According to an optimally tuned hybrid (PBE-based), vacancy-ordered double perovskite HfCs2I6 has a tuned SR EXX fraction of 45.0 % and a WF spread Ω for the orbital used to tune the hybrid of 2.71 Å².

At the r²SCAN level, BiCaLi [Pnma] shows a formation energy of -0.97 eV per atom.

According to r²SCAN+rVV10, BiSeI [P21/m] has a D_calc of 6.35 g/cc, a ΔE vs. competing phases of 27 meV per atom and a cohesive energy of 2.70 eV per atom. In the lab, BiSeI (Pnma) shows a density of 7.16 g/cm³ (298 K, X-ray).

According to G0W0@r²SCAN, Sr6Si2NH [I4/m] (start: r²SCAN) has a smallest direct quasiparticle gap from G0W0 on top of r2SCAN of 1.18 eV and a minimum direct gap minus fundamental gap from G0W0 on top of r2SCAN of 0.00 eV.

At the r²SCAN level, SnLaLiAs [P4/nmm] shows a formation energy of -1.01 eV per atom.

According to r²SCAN+rVV10, Hg3SbS4Cl [R3m] has a formation energy of -0.33 eV per atom.

According to r²SCAN, Bi3Ni3Ti2K [Imm2] has a volume of 20.3 Å³ per atom.

According to an optimally tuned hybrid (PBE-based), BiI2Cl [Immm] has a tuned SR EXX fraction of 35.9 % and a WF spread Ω for the orbital used to tune the hybrid of 2.34 Å².

According to HSE06, Ba2SeO5 [I4mm] has a calculated VBM–CBM gap of 3.86 eV.

At the r²SCAN+rVV10 level, Ca2IBrF2 [P4mm] shows an orientation-averaged dn/dp of 28.84 10⁻³ per GPa, a largest stress-optical coefficient of 15.3 per TPa, a maximum M_2 (longitudinal acoustic mode) of 54.95 10⁻¹⁵ s³/kg and a Brillouin figure (n⁷p²/ρv)_max of 300.6 10⁻⁹ m² s/kg.

According to r²SCAN+D4, LiTe2Cl3 [C2/m] has a static dielectric constant ε_0 of 28.4.

At the a calculation of effective masses (r²SCAN on HSE06+D3's structure, without spin-orbit coupling) level, MgLiAs [Pnma] shows a lowest hole effective mass in any crystal direction of 0.16 mₑ, a m_h* along the heaviest direction of 3.13 mₑ, a splitting between the top two valence bands at the VBM of 0.31 eV, a minimum interband spacing to the next-higher band over near-edge electron states of 0.61 eV, a smallest energy separation to the next band among states near the valence band maximum of 0.10 eV and an average effective mass of the heavier carrier (r2SCAN) of 0.37 mₑ.

At the r²SCAN+rVV10 level, MgF2 [C2/m] shows a min ω_opt(Γ) of 34 cm-1 and a wavenumber of the highest vibrational mode at the Brillouin zone center with TO–LO splitting of 633 cm-1.

At the r²SCAN level, ZnLi2GeO4 [Pmn21] shows a net magnetic moment μ of 0.00 Bohr magnetons per atom.

According to HSE06, TaCsB2O6 [Pmn21] has a calculated minimum direct energy gap of 5.29 eV.

According to r²SCAN, kagome SnCo has a D_calc of 8.85 g/cc.